| crystal | symmetry | functional | result |
|---|---|---|---|
| Cs2Fe2ZrMo6O24 | P-1 | r2SCAN+U | mass density 3.89 g/cm3; E_compound − E_competing phases -3 meV atom⁻¹ |
| Co2MnSn | Fm-3m | r²SCAN | mass density 9.18 g/cm3; E_compound − E_competing phases -14 meV atom⁻¹; energy of cohesion 4.09 eV per atom; DOS at the Fermi level 0.39 per eV per atom |
| Mn2CaGe2 | I4/mmm, #139 | PBEsol | mass density 5.88 g/cm3; E_compound − E_competing phases 32 meV atom⁻¹; DOS at the Fermi level 0.40 per eV per atom |
| Dy3TlTe2 | Immm, #71 | r²SCAN | mass density 8.94 g/cm3; E_compound − E_competing phases -7 meV atom⁻¹; DOS at the Fermi level 0.24 per eV per atom |
| double perovskite Ba2MnWO6 | Fm-3m | r²SCAN | mass density 7.32 g/cm3; E_compound − E_competing phases -53 meV atom⁻¹; energy of cohesion 6.03 eV per atom |
| ZnSrF4 | Cmc21, #36 | r2SCAN+rVV10 | mass density 4.71 g/cm3; E_compound − E_competing phases 14 meV atom⁻¹; energy of cohesion 4.61 eV per atom |
| TiTe5 | Cmcm, #63 | vdW-DF-cx | mass density 6.19 g/cm3; E_compound − E_competing phases 8 meV atom⁻¹; DOS at the Fermi level 0.23 per eV per atom |
| Mo2ZnO7 | P21, #4 | r²SCAN | mass density 3.39 g/cm3; E_compound − E_competing phases 52 meV atom⁻¹; energy of cohesion 5.23 eV per atom |